First-principles data

- Al<sub>5</sub>Ti<sub>2</sub> in C2/m, (100) surface plane, d<sub>slab</sub> = 17.0 Å: r²SCAN-L workfunction 3.68 eV
- Pd<sub>3</sub>Ca<sub>2</sub>Sb<sub>2</sub> in C2/m, (100) surface plane, d<sub>slab</sub> = 14.9 Å: r2SCAN meta-GGA workfunction 3.63 eV
- CuNiZr<sub>4</sub> in I422, (100) surface plane, d<sub>slab</sub> = 13.1 Å: MGGAC workfunction 3.17 eV
- MnW<sub>3</sub>V<sub>4</sub> in P4/mmm, (110) surface plane, d<sub>slab</sub> = 10.6 Å: DFT-LDA workfunction 4.59 eV
- ordered W<sub>0.5</sub>Mo<sub>0.5</sub>SSe, As<sub>S</sub> center (next to 2 Mo and 1 W) in a sheet, site fraction 1/12: HSE06 hybrid DFT (remark: doubtful) workfunction 5.34 eV
- Co<sub>5</sub>Fe<sub>4</sub> in I4/mmm, (100) surface plane, d<sub>slab</sub> = 8.4 Å: r2SCAN meta-GGA workfunction 3.83 eV
- Au<sub>2</sub>Nb in P6/mmm, (10-10) surface plane, d<sub>slab</sub> = 8.0 Å: r²SCAN+SOC workfunction 5.28 eV
- Cu<sub>2</sub>CaO<sub>3</sub> in Pmmn, (100) surface plane, d<sub>slab</sub> = 6.1 Å: HSE06 hybrid DFT (remark: doubtful: this k-mesh is coarse for a metal) workfunction 4.05 eV